First-principles data

r2SCAN+rVV10 run on Pt (111)/Ti₂N (111) interface finished: spacing = 2.11 Å
r2SCAN+rVV10 run on Pb (111)/BP (110) interface finished: spacing = 2.29 Å